DFT results

| formula | case | method | remark | result |
|---|---|---|---|---|
| AlSb (space group F-43m) doped with Be to 1.1×10²¹ cm⁻³ (6.25% substitution of Al) | periodic impurity array (q = 0), undoped r2SCAN+rVV10 latt. params., w/o SOC | HSE06 on r2SCAN geometries | not checked against measurements | E_VBM − EF (pristine host, rigid bands, equal hole concentration) 0.277 eV; density of states at EF with the host bands unperturbed and EF shifted to give the same hole concentration 6.1e+21 per eV per cm³ |
| beryllium-doped cubic BN (space group F-43m), 3.12% B-site substitution, 2.7×10²¹ cm⁻³ | regularly spaced neutral dopants, constrained to the pristine r2SCAN cell, no SO coupling | TASK on r2SCAN geometries | not checked against measurements | εv − εF for the undoped host with a jellium background at matched hole concentration 0.327 eV |
| Si3Ge (P-4m2) with Tl on 2.08% of the Si sites (7.5×10²⁰ cm⁻³) | ordered alloy, periodic array of neutral dopants, site beside 2 Si and 2 Ge, at the undoped r2SCAN lattice, site symmetry mm2, no spin-orbit coupling | r²SCAN | not checked against measurements; another form is close in energy, and other methods may prefer it | E_VBM − EF 0.224 eV; distance of the Fermi level below the bottom of the conduction band 0.642 eV |
| Ge (Fd-3m) with V on 3.12% of the Ge sites (1.4×10²¹ cm⁻³) | periodic array of neutral dopants, at the undoped r2SCAN lattice, no spin-orbit coupling, conduction band edge taken at L | HSE06 on r2SCAN geometries | not checked against measurements | E_VBM − EF (pristine host, rigid bands, equal hole concentration) 0.489 eV; density of states at EF with the host bands unperturbed and EF shifted to give the same hole concentration 4.7e+21 per eV per cm³ |
| ZnTe (space group F-43m) doped with Cu to 1.1×10²¹ cm⁻³ (6.25% substitution of Zn) | periodic impurity array (q = 0), undoped r2SCAN+rVV10 latt. params., w/o SOC | TASK on r2SCAN geometries | not checked against measurements | E_VBM − EF (pristine host, rigid bands, equal hole concentration) 0.258 eV; density of states at EF with the host bands unperturbed and EF shifted to give the same hole concentration 6.8e+21 per eV per cm³ |
| Hg-doped InP (F-43m, 6.1×10²⁰ cm⁻³, 3.12% of In sites substituted) | periodic impurity array (q = 0), undoped r2SCAN+rVV10 latt. params., w/o SOC | HSE06 on r2SCAN geometries | not checked against measurements | E_VBM − EF 0.173 eV; distance of the Fermi level below the bottom of the conduction band 1.468 eV |
| As-doped CdTe (F-43m, 2.3×10²⁰ cm⁻³, 1.56% of Te sites substituted) | periodic impurity array (q = 0), undoped r2SCAN+rVV10 latt. params., w/o SOC | LAK on r2SCAN geometries | not checked against measurements | E_VBM − EF 0.074 eV; distance of the Fermi level below the bottom of the conduction band 1.440 eV |
| GaP (space group F-43m) doped with Be to 1.5×10²¹ cm⁻³ (6.25% substitution of Ga) | regularly spaced neutral dopants, constrained to the pristine r2SCAN cell, no SO coupling | TASK on r2SCAN geometries | not checked against measurements | E_VBM − EF 0.346 eV; distance of the Fermi level below the bottom of the conduction band 2.707 eV |